Computed values

CuO (P42/mmc), (101) surface, 7.6 Å film by PBE+D3(BJ) (remark: doubtful: it includes the strain energy of another functional's geometry) → surface formation energy 1.03 J/m²
TiWO5(100) (Pmn21), 3.8 Å film by HSEsol → electron affinity (EA) 3.86 eV